Formula & Space group & Case & Theory & Calculated largest energy gap near the Fermi level [eV] & Calculated occupied-unoccupied gap [eV] \\
\hline
Ge7S2Se4Te & Cm & Te(S)^{0} (site 1 of 2), 42-atom cell & hybrid DFT (HSE06) & 0.386 & 0.386 \\
sodium calcium indium phosphide (Na3Ca3InP4) & P63mc & - & HISS+SOC & 1.905 & 1.905 \\